Calculated properties

Crystal	Case	Method	Remark	Energy relative to the polar Pca21 film [meV per formula unit]
HfO2 in the monoclinic P21/c phase	polar-phase (011) in-plane lattice, ε∥ = +2%, this phase in its lowest-energy epitaxial orientation	r2SCAN+rVV10	not checked against measurements	27.6
antipolar orthorhombic (Pbca) ZrO2 with Ba on 3.12% of the cation sites and compensating vacancies on 1.56% of the O sites	clamped to the polar phase's (001) plane at -1% biaxial strain, in its own lowest orientation, one quasi-random Zr31BaO63 cell	DFT-r2SCAN	not checked against measurements	-16.5
antipolar orthorhombic (Pbca) Hf0.5Zr0.5O2 with Y on 6.25% of the cation sites and compensating vacancies on 1.56% of the O sites	clamped to the polar phase's (111) plane at +1% biaxial strain, in its own lowest orientation, one quasi-random Hf15Zr15Y2O63 cell	DFT (LDA)	not checked against measurements	-11.1
Hf0.5Zr0.5O2 (polar orthorhombic Pca2₁) doped with Al on 6.25% of the cation sublattice and charge-balanced by vacancies on 1.56% of O sites	lattice-matched to the polar phase's (111) plane under -2% biaxial strain, own minimum-energy orientation, cation disorder from a single Hf15Zr15Al2O63 SQS	DFT-r2SCAN	not checked against measurements; the polar phase is strongly distorted; the best-oriented polar phase is strongly distorted	0.0
Mg-doped, O-deficient tetragonal HfO2 (P42/nmc) with Mg on 3.12% of cation sites and compensating vacancies on 1.56% of O sites	lattice-matched to the polar phase's (001) plane under 0% biaxial strain, own minimum-energy orientation, cation disorder from a single Hf31MgO63 SQS	DFT-PBEsol	the same calculation in r2SCAN+rVV10 missed its lab check; the tetragonal cell is distorted, and is tetragonal only on average	55.8
Ca-doped, O-deficient tetragonal Hf0.5Zr0.5O2 (P42/nmc) with Ca on 3.12% of cation sites and compensating vacancies on 1.56% of O sites	lattice-matched to the polar phase's (001) plane under -2% biaxial strain, own minimum-energy orientation, cation disorder from a single Zr16Hf15CaO63 SQS	r2SCAN+rVV10	this method missed its lab check	29.0
antipolar orthorhombic (Pbca) ZrO2 with Si on 6.25% of the cation sites	clamped to the polar phase's (111) plane at -2% biaxial strain, in its own lowest orientation, one quasi-random Zr30Si2O64 cell	r2SCAN+rVV10	not checked against measurements; the polar phase is strongly distorted	1.5
antipolar orthorhombic (Pbca) ZrO2 doped with 3.12 cat.% Ca, charge-compensated by oxygen vacancies on 1.56% of the O sites	lattice-matched to the polar phase's (001) plane under +1% biaxial strain, own minimum-energy orientation, cation disorder from a single Zr31CaO63 SQS	r2SCAN+rVV10	not checked against measurements	-16.0
Al-substituted m-phase ZrO2 (P21/c) with an Al cation fraction of 6.25% and a compensating O-vacancy fraction of 1.56%	lattice-matched to the polar phase's (001) plane under -1% biaxial strain, own minimum-energy orientation, cation disorder from a single Zr30Al2O63 SQS	HSE06 on r2SCAN+rVV10 geometries	not checked against measurements	-43.1
polar orthorhombic (Pca21) HfO2 with Ca on 3.12% of the cation sites and compensating vacancies on 1.56% of the O sites	clamped to the polar phase's (111) plane at +3% biaxial strain, in its own lowest orientation, one quasi-random Hf31CaO63 cell	DFT (LDA)	not checked against measurements	0.0
Ce-substituted HfO2 (monoclinic, P21/c) with a Ce cation fraction of 6.25%	lattice-matched to the polar phase's (111) plane under -1% biaxial strain, own minimum-energy orientation, cation disorder from a single Hf30Ce2O64 SQS	DFT (LDA)	not checked against measurements; the monoclinic phase is strongly distorted	43.7
ZrO2 (polar orthorhombic Pca2₁) doped with Y on 6.25% of the cation sublattice and charge-balanced by vacancies on 1.56% of O sites	lattice-matched to the polar phase's (111) plane under -1% biaxial strain, own minimum-energy orientation, cation disorder from a single Zr30Y2O63 SQS	r2SCAN+rVV10	not checked against measurements	-0.2
Hf0.5Zr0.5O2 (Pbcn, SG 60)	lattice-matched to the polar phase's (111) plane under +3% biaxial strain, own minimum-energy orientation, cation disorder from a single Hf16Zr16O64 SQS	r2SCAN+rVV10	not checked against measurements	44.6
Ce:Hf0.5Zr0.5O2 in the non-polar Pbcn phase, 6.25% Ce on cation sites	lattice-matched to the polar phase's (111) plane under +3% biaxial strain, own minimum-energy orientation, cation disorder from a single Hf15Zr15Ce2O64 SQS	HSE06 on r2SCAN+rVV10 geometries	not checked against measurements	-3.7
polar orthorhombic (Pca21) ZrO2 with Sc on 6.25% of the cation sites and compensating vacancies on 1.56% of the O sites	clamped to the polar phase's (001) plane at -2% biaxial strain, in its own lowest orientation, one quasi-random Zr30Sc2O63 cell	DFT-PBEsol	not checked against measurements	-24.0
Ti-substituted HfO2 (monoclinic, P21/c) with a Ti cation fraction of 6.25%	lattice-matched to the polar phase's (111) plane under -3% biaxial strain, own minimum-energy orientation, cation disorder from a single Hf30Ti2O64 SQS	DFT-PBEsol	not checked against measurements; the monoclinic phase is strongly distorted	-33.4